1. YRhPd2B (P4/mmm): r2SCAN Rh–B nearest-neighbor distance 2.07 angstrom, Pd–B nearest-neighbor distance 2.15 angstrom, Y–Pd nearest-neighbor distance 2.98 angstrom